Compound	System	Functional	Remark	Result
amorphous InGaO_x (In/Ga = 1/5)	O atom (neighbours Ga at 1.86 Å (which has 4 O), Ga at 1.87 Å (5 O), In at 2.05 Å (5 O); 3.35 Å from the defect) at an O vacancy (charge 0; the missing O was bonded to 1 In and 2 Ga; nearest metals Ga at 1.3 Å, Ga at 1.4 Å, In at 2.6 Å, Ga at 3.3 Å and In at 3.7 Å)	HSE06 on r2SCAN geometries	such values missed their lab check; a learned potential made the glass	¹⁷O quadrupolar coupling constant C_Q 6.13 MHz; ηQ 0.47
amorphous InZnO_x (In/Zn = 1/2)	O atom (bonded to 2 In and 2 Zn; 2.88 Å from the defect) at an O vacancy (charge +2; the missing O was bonded to 1 In and 3 Zn; nearest metals Zn at 2.1 Å, Zn at 2.3 Å, In at 2.6 Å, Zn at 2.9 Å and Zn at 2.9 Å)	r2SCAN	such values missed their lab check; a learned potential made the glass; the sign means little, as η is near 1	¹⁷O quadrupolar coupling constant C_Q 1.93 MHz; ηQ 0.94
amorphous InGaO_x (In/Ga = 3/1)	O atom (bonded to 3 In and 1 Ga; 3.41 Å from the defect) at interstitial H (charge +1; as a hydroxyl; nearest metals Ga at 2.4 Å, In at 2.6 Å, In at 2.7 Å, In at 3.4 Å and In at 3.6 Å)	HSE06 on r2SCAN geometries	such values missed their lab check; a learned potential made the glass	¹⁷O quadrupolar coupling constant C_Q -1.69 MHz
amorphous InZnO_x (In/Zn = 2/1)	O atom (bonded to 3 In and 1 Zn; 2.79 Å from the defect) at an O vacancy (charge +2; the missing O was bonded to 4 In; nearest metals In at 2.1 Å, In at 2.3 Å, In at 2.5 Å, In at 2.6 Å and In at 3.3 Å)	r2SCAN	such values missed their lab check; a learned potential made the glass	¹⁷O quadrupolar coupling constant C_Q 2.95 MHz; ηQ 0.14
amorphous mixed oxide of indium, gallium and zinc in the atomic proportions 4:1:1	O atom (bonded to 1 In and 3 Zn; 3.14 Å from the defect) at interstitial H (charge +1; as a hydroxyl; nearest metals Zn at 2.5 Å, In at 2.6 Å, In at 2.6 Å, In at 3.3 Å and Zn at 3.4 Å)	LAK on r2SCAN geometries	such values missed their lab check; a learned potential made the glass	¹⁷O quadrupolar coupling constant C_Q 1.77 MHz
amorphous GaZnO_x (Ga/Zn = 2/1)	O atom (bonded to 2 Ga and 1 Zn; 2.64 Å from the defect) at an O vacancy (charge +2; the missing O was bonded to 2 Ga and 1 Zn; nearest metals Zn at 2.4 Å, Ga at 2.5 Å, Ga at 2.8 Å, Ga at 2.9 Å and Zn at 3.3 Å)	r2SCAN	such values missed their lab check; a learned potential made the glass; the sign means little, as η is near 1	¹⁷O quadrupolar coupling constant C_Q 4.77 MHz; ηQ 0.92
amorphous mixed oxide of indium, gallium and zinc in the atomic proportions 2:3:1	O atom (bonded to 1 In and 2 Ga; 2.80 Å from the defect) at an O vacancy holding one H (charge +1; as H on metal; the missing O was bonded to 2 Ga and 1 Zn; nearest metals Ga at 1.7 Å, Zn at 2.2 Å, Ga at 2.2 Å, Zn at 2.8 Å and Ga at 3.2 Å)	HSE06 on r2SCAN geometries	such values missed their lab check; a learned potential made the glass; includes a lasting rearrangement of the glass; the sign means little, as η is near 1	¹⁷O quadrupolar coupling constant C_Q -4.31 MHz
amorphous InGaO_x (In/Ga = 1/2)	O atom (neighbours Ga at 1.86 Å (which has 4 O), In at 2.09 Å (5 O), In at 2.18 Å (4 O); 2.62 Å from the defect) at an O vacancy holding one H (charge -1; as H on metal; the missing O was bonded to 2 In and 1 Ga; nearest metals In at 1.6 Å, Ga at 1.8 Å, In at 2.5 Å, Ga at 3.1 Å and Ga at 3.3 Å)	r2SCAN	such values missed their lab check; a learned potential made the glass; metals trap two of the electrons, and in HSE06 such forms are almost never as stable as charge +1	¹⁷O quadrupolar coupling constant C_Q 4.28 MHz; ηQ 0.68
amorphous InGaO_x (In/Ga = 2/1)	O atom (bonded to 2 In and 1 Ga; 3.61 Å from the defect) at interstitial H (charge -1; as H on metal; nearest metals Ga at 1.7 Å, In at 1.9 Å, In at 2.9 Å, In at 3.2 Å and Ga at 3.6 Å)	HSE06 on r2SCAN geometries	such values missed their lab check; a learned potential made the glass; usually not the lowest form at this charge	¹⁷O quadrupolar coupling constant C_Q 5.72 MHz
amorphous mixed oxide of indium, gallium and zinc in the atomic proportions 1:3:6	O atom (bonded to 2 Ga and 1 Zn; 3.17 Å from the defect) at interstitial H (charge -1; as H on metal; nearest metals Zn at 1.7 Å, Ga at 1.9 Å, Ga at 2.8 Å, In at 2.8 Å and Zn at 2.9 Å)	r2SCAN	such values missed their lab check; a learned potential made the glass; usually not the lowest form at this charge	¹⁷O quadrupolar coupling constant C_Q 5.22 MHz; ηQ 0.27
amorphous In2O3 (a-In2O3)	O atom (bonded to 4 In; 3.04 Å from the defect) (the lower in coupling of 2 such) at an O vacancy holding one H (charge +1; as H on metal; the missing O was bonded to 4 In; nearest metals In at 2.0 Å, In at 2.4 Å, In at 2.5 Å, In at 2.6 Å and In at 3.4 Å)	HSE06 on r2SCAN geometries	such values missed their lab check; a learned potential made the glass	¹⁷O quadrupolar coupling constant C_Q 1.15 MHz
amorphous mixed oxide of indium, gallium and zinc in the atomic proportions 5:1:6	O atom (bonded to 3 In and 2 Zn; to 3 In and 1 Zn without the defect; 2.42 Å from the defect) at an O vacancy with one H 2.7 Å away (charge -1; as H on metal; the missing O was bonded to 1 In and 3 Zn; the metals nearest to the vacant site are Zn at 1.6 Å, Zn at 1.8 Å, In at 2.0 Å, Zn at 2.2 Å and Zn at 3.1 Å)	HSE06 on r2SCAN geometries	such values missed their lab check; a learned potential made the glass; it may ionize in a larger cell; metals trap two of the electrons, and in HSE06 such forms are almost never as stable as charge +1	¹⁷O quadrupolar coupling constant C_Q -1.69 MHz
amorphous GaZnO_x (Ga/Zn = 5/1)	O atom (bonded to 2 Ga and 1 Zn; 3.98 Å from the defect) at an O vacancy (charge 0; the missing O was bonded to 3 Ga; nearest metals Ga at 1.5 Å, Ga at 1.6 Å, Ga at 2.2 Å, Ga at 3.1 Å and Zn at 3.5 Å)	r2SCAN	such values missed their lab check; a learned potential made the glass; the sign means little, as η is near 1	¹⁷O quadrupolar coupling constant C_Q 4.38 MHz; ηQ 0.95
amorphous In-Ga-Zn oxide (In:Ga:Zn = 2:1:2)	O atom (bonded to 3 In and 1 Zn at 2.07 to 2.22 Å), defect-free, quenched sample 7	r2SCAN with semicore states	such values missed their lab check; a learned potential made the glass	¹⁷O quadrupolar coupling constant C_Q -1.86 MHz
amorphous GaZnO_x (Ga/Zn = 1/1)	O atom (bonded to 1 Ga and 3 Zn; to 1 Ga and 2 Zn without the defect; 1.92 Å from the defect) at an O vacancy holding one H (charge -1; as H on metal; the missing O was bonded to 1 Ga and 3 Zn; nearest metals Zn at 1.7 Å, Zn at 1.9 Å, Ga at 2.2 Å, Zn at 2.6 Å and Ga at 3.2 Å)	r2SCAN	such values missed their lab check; a learned potential made the glass; metals trap two of the electrons	¹⁷O quadrupolar coupling constant C_Q -3.50 MHz; ηQ 0.42
amorphous mixed oxide of indium, gallium and zinc in the atomic proportions 1:4:1	O atom (neighbours Ga at 1.80 Å (which has 4 O), Zn at 1.89 Å (4 O), In at 2.19 Å (6 O); 3.69 Å from the defect) at interstitial H (charge -1; as H on metal; nearest metals Zn at 1.7 Å, In at 1.8 Å, Ga at 2.8 Å, Ga at 2.9 Å and Ga at 3.4 Å)	HSE06 on r2SCAN geometries	such values missed their lab check; a learned potential made the glass; usually not the lowest form at this charge	¹⁷O quadrupolar coupling constant C_Q 6.01 MHz; ηQ 0.61
amorphous InGaZnO4 of low density (5.53 g/cm³)	O atom (bonded to 1 In, 1 Ga and 1 Zn; 3.70 Å from the defect) at an O vacancy holding one H (charge -1; as H on metal; the missing O was bonded to 3 In and 1 Zn; nearest metals Zn at 2.1 Å, In at 2.3 Å, In at 2.5 Å, In at 2.5 Å and In at 2.8 Å)	LAK on r2SCAN geometries	such values missed their lab check; a learned potential made the glass; it may ionize in a larger cell; metals trap two of the electrons, and in HSE06 such forms are almost never as stable as charge +1	¹⁷O quadrupolar coupling constant C_Q 4.96 MHz
amorphous mixed oxide of indium, gallium and zinc in the atomic proportions 2:1:3	O atom (neighbours Ga at 1.91 Å (which has 4 O), Zn at 2.10 Å (4 O), Zn at 2.17 Å (4 O), In at 2.26 Å (5 O); 2.95 Å from the defect) at interstitial H (charge -1; as H on metal; nearest metals Zn at 1.7 Å, Zn at 1.8 Å, Zn at 1.9 Å, Ga at 3.5 Å and In at 3.5 Å)	LAK on r2SCAN geometries	such values missed their lab check; a learned potential made the glass; usually not the lowest form at this charge; includes a lasting rearrangement of the glass; the sign means little, as η is near 1	¹⁷O quadrupolar coupling constant C_Q -3.35 MHz; ηQ 0.84
amorphous GaZnO_x (Ga/Zn = 1/5)	O atom (bonded to 2 Ga and 1 Zn; 3.20 Å from the defect) at an O vacancy holding two H (charge +2; as one H on metal and a hydroxyl; the missing O was bonded to 4 Zn; nearest metals Zn at 1.9 Å, Zn at 2.0 Å, Zn at 2.4 Å, Zn at 2.7 Å and Zn at 3.5 Å)	r2SCAN	such values missed their lab check; a learned potential made the glass	¹⁷O quadrupolar coupling constant C_Q 4.42 MHz; ηQ 0.68
amorphous InZnO_x (In/Zn = 5/1)	O atom (bonded to 2 In and 1 Zn at 1.94 to 2.08 Å), quenched structure 3, no defects	r2SCAN with semicore states	such values missed their lab check; a learned potential made the glass	¹⁷O quadrupolar coupling constant C_Q 3.97 MHz
amorphous mixed oxide of indium, gallium and zinc in the atomic proportions 3:2:1	O atom (bonded to 2 In and 2 Ga; 2.34 Å from the defect) at an O vacancy holding one H (charge -1; as H on metal; the missing O was bonded to 1 In, 2 Ga and 1 Zn; nearest metals Ga at 1.8 Å, In at 1.9 Å, Ga at 2.3 Å, Zn at 2.3 Å and Ga at 3.5 Å)	LAK on r2SCAN geometries	such values missed their lab check; a learned potential made the glass; metals trap two of the electrons, and in HSE06 such forms are almost never as stable as charge +1	¹⁷O quadrupolar coupling constant C_Q -3.12 MHz
amorphous Ga2O3	O atom (bonded to 3 Ga; 3.80 Å from the defect) at an O vacancy (charge +2; the missing O was bonded to 3 Ga; nearest metals Ga at 2.0 Å, Ga at 2.2 Å, Ga at 2.6 Å, Ga at 3.1 Å and Ga at 3.4 Å)	HSE06 on r2SCAN geometries	such values missed their lab check; a learned potential made the glass	¹⁷O quadrupolar coupling constant C_Q 6.02 MHz
amorphous In-Ga-Zn oxide (In:Ga:Zn = 3:1:1)	O atom (neighbours Zn at 1.88 Å (which has 4 O), In at 2.10 Å (5 O), In at 2.14 Å (6 O); 2.38 Å from the defect) at an O vacancy with one H 3.4 Å away (charge -1; as H on metal; the missing O was bonded to 2 In, 1 Ga and 1 Zn; the metals nearest to the vacant site are In at 1.9 Å, In at 1.9 Å, In at 2.5 Å, Zn at 2.5 Å and Ga at 3.3 Å)	LAK on r2SCAN geometries	such values missed their lab check; a learned potential made the glass; metals trap two of the electrons, and in HSE06 such forms are almost never as stable as charge +1	¹⁷O quadrupolar coupling constant C_Q 5.24 MHz; ηQ 0.40
amorphous mixed oxide of indium, gallium and zinc in the atomic proportions 10:1:1	O atom (bonded to 2 In and 1 Ga; 3.54 Å from the defect) at interstitial H (charge -1; as a hydroxyl; nearest metals In at 2.6 Å, In at 2.6 Å, In at 2.7 Å, In at 2.8 Å and In at 3.1 Å)	HSE06 on r2SCAN geometries	such values missed their lab check; a learned potential made the glass; it may ionize in a larger cell; metals trap two of the electrons, and in HSE06 such forms are almost never as stable as charge +1	¹⁷O quadrupolar coupling constant C_Q 3.67 MHz